Formula & Case & Functional & Remark & Shortest Al–C bond length [angstrom] & Length of the longest aluminum–carbon bond [angstrom] & d$_{min}$(Al_ads–O_surf) [angstrom] & max. Al-O bond length (adsorbate-substrate) [angstrom] & Vertical position with respect to the top non-H surface atom prior to adsorption [angstrom] \\
\hline
hydroxylated hexagonal La$_2$O$_3$(0001) (10.0 OH/nm²) & Al atom (in C2H6Al; bonded to 2 C, and to 2 O of the surface) of the adsorbed product of the step O-H* + AlMe3 → O-AlMe2* + CH4, coverage 0.83 per nm² & r2SCAN+rVV10 & one of several forms of this termination; the surface is metastable, as it has a lower form; the product may have lower forms & 1.99 & 2.00 & 1.76 & 1.86 & 1.1 \\